Calculated properties

According to PBE, orthorhombic CrZrO3 in Pnma (remark: not the ground state) has a calculated energy gap of 0.35 eV. According to SevenNet-l3i5 (machine-learned potential), monoclinic Pd3PtGe2V2 in Pm has an E_form of -0.34 eV atom⁻¹.